Crystal, Symmetry, Theory, Computed smallest direct gap [eV]
Ca₂N₄TiZr, "P4mm, tetragonal", M05-2X, 5.170